Simulation summary

- B3N2P (space group C222, no. 21): rev-vdW-DF2 ΔH_f -0.57 eV per atom
- Y2TaNbSi2 (space group P-4m2, no. 115): PBEsol ΔH_f -0.67 eV per atom
- Ba4As (space group Pm-3m, no. 221): HSE06 ΔH_f -0.55 eV per atom
- WVS3Te (space group P3m1): r2SCAN+D3(BJ) ΔH_f -0.78 eV per atom
- Sn2SiGeO8 (space group I-4m2, no. 119): HSE06 ΔH_f -1.83 eV per atom
- CsCuS (space group Cmcm, no. 63): PBEsol ΔH_f -0.74 eV per atom
- Ti2VC3 (space group P4/mmm, no. 123): OFR2 (remark: doubtful: it includes the strain energy of another functional's geometry) ΔH_f -0.89 eV per atom
- ZrIrBi (space group F-43m, no. 216): r2SCAN ΔH_f -0.80 eV per atom
- Ti7Ge (space group Pm-3): RPA@r2SCAN (remark: doubtful: it includes the strain energy of another functional's geometry) ΔH_f -0.10 eV per atom
- CuSnAsTe (space group R3m, no. 160): LDA ΔH_f 0.03 eV per atom
- WP4 (space group C2/m): HSE06 (remark: doubtful: it includes the strain energy of another functional's geometry) ΔH_f -0.22 eV per atom
- La3FeSb (space group P4mm, no. 99): OFR2 ΔH_f -0.56 eV per atom
- SrRu2O6 (space group P-31m, no. 162): RPA@r2SCAN ΔH_f -1.44 eV per atom
- VZn3 (space group Pm-3m, no. 221): PET-OMAD-S (machine-learned potential) ΔH_f -0.07 eV per atom
- CdGaSbSe (space group R3m, no. 160): revTPSS (remark: doubtful: it includes the strain energy of another functional's geometry) ΔH_f -0.31 eV per atom
- MgIr3 (space group Imm2, no. 44): LDA ΔH_f -0.25 eV per atom
- AuAlSe2 (space group Pccm, no. 49): rVV10 ΔH_f -0.53 eV per atom
- Cu2ZnSiO4 (space group C2/m, no. 12): r2SCAN ΔH_f -1.61 eV per atom
- Sr3CaH8 (space group I4/mmm): r2SCAN ΔH_f -0.63 eV per atom
- Sn2HfSiO8 (space group Cmmm, no. 65): rMS-RPBEl (remark: doubtful: it includes the strain energy of another functional's geometry) ΔH_f -2.11 eV per atom
- ZrMoTe4 (space group Pmmn, no. 59): LDA (remark: doubtful: it includes the strain energy of another functional's geometry) ΔH_f -0.46 eV per atom
- Sr2Bi2O2S3 (space group C2/m, no. 12): r2SCAN ΔH_f -1.73 eV per atom
- Y4AsS3 (space group I4/mmm, no. 139): BEEF-vdW ΔH_f -1.94 eV per atom
- BaTeBr (space group Immm, no. 71): optPBE-vdW ΔH_f -1.92 eV per atom
- K2LuGaO4 (space group P2/m, no. 10): PBEsol ΔH_f -2.22 eV per atom
- ordered Mg0.75Cd0.25O (space group R-3m, no. 166): MACE-MPA-0 (machine-learned potential) ΔH_f -2.38 eV per atom
- Ti2Au3 (space group P4/nmm, no. 129): LDA (remark: doubtful: it includes the strain energy of another functional's geometry) ΔH_f -0.47 eV per atom
- ZnPb2Se3 (space group P-3m1, no. 164): HSE06 ΔH_f -0.54 eV per atom
- KZnSb (space group P4/nmm, no. 129): LDA ΔH_f -0.38 eV per atom
- ordered Zr0.75Hf0.25Al2 (space group P3m1, no. 156): BEEF-vdW ΔH_f -0.53 eV per atom
- iron monosilicide (space group P6/mmm, no. 191): r2SCAN ΔH_f -0.14 eV per atom; vs experimental value: FeSi (P213): formation enthalpy -78.5 kJ/mol (298 K)
- Ca2P (space group I4_1/amd, no. 141): MACE-MPA-0 (machine-learned potential) ΔH_f -0.87 eV per atom